First-principles data

the aqueous equilibrium [Au(C3H4N2)(H2O)3]³⁺ ⇌ [Au(C3H4N2)(OH)(H2O)2]²⁺ + H⁺, ligand, in any protonation state: imidazole by ωB97M-V/SMD//B3LYP-D4 with 12 explicit outer waters plus a DLPNO-CCSD(T) correction found without them (remark: the same calculation in ωB97M-V/SMD missed its lab check; the method's mean absolute error on like measurements is 1.9 log units) -> negative base-10 logarithm of the acid dissociation constant at 25 °C -4.6
3R-moly disulfide, interstitial boron (B_i) by hybrid DFT (HSE06) (remark: a lower state may be missing; a charge may not be stable; this method missed its lab check) -> (−/2−) defect level above the top of the valence band 1.28 eV, (−/2−) defect level below the bottom of the conduction band 0.01 eV
outward H diffusion at Mo(110), adsorbed hydrogen at 10.7 atoms per nm² (6 per cell), only the most loosely bound atom below the surface, moving from its most favorable site between 2.15 and 4.3 Å deep to the most favorable one at most 2.15 Å deep by rev-vdW-DF2 (remark: not checked against measurements; not the effective barrier, as the route passes a lower minimum that would trap the atom) -> E_TS − E_IS without zero-point energy 0.32 eV
short-circuited MoSi2(110)/wurtzite AlN(0001)/MoSi2(110) capacitor, 8 cation planes thick, tetragonal MoSi2 strained to fit the film, abrupt single-domain model, polarized from bottom to top, with one N vacancy in the outermost layer at the top interface, one per 75 Å², neutral cell, planes counted from the interface that the polarization points away from by r2SCAN+rVV10 (remark: not checked against measurements; an electrode reconstructed) -> out-of-plane polar cation–anion displacement in cation layer 1 0.57 Å, out-of-plane polar cation–anion displacement in cation layer 2 0.59 Å, out-of-plane polar cation–anion displacement in cation layer 3 0.59 Å, out-of-plane polar cation–anion displacement in cation layer 4 0.59 Å, out-of-plane polar cation–anion displacement in cation layer 5 0.59 Å, out-of-plane polar cation–anion displacement in cation layer 6 0.59 Å